Calculated properties

[vdW-DF-C09] PbSiSb2 (space group R3m): atomic volume = 34.7 A^3/atom